First-principles data

We ran r2SCAN+U on Cu3ZnMn4O12 (Im-3) and found that its total magnetic moment per atom is 0.5 μB/atom.

We ran r²SCAN on Na2PaIrO6 (C2/m) and found that its total magnetic moment per atom is 0.0 μB/atom.

We ran r²SCAN on KCo2Cr3S8 (C2/m) and found that its total magnetic moment per atom is 0.0 μB/atom.

When TiVGa2 (P4/mmm) is calculated with r²SCAN, the total magnetic moment per atom is 0.0 μB/atom.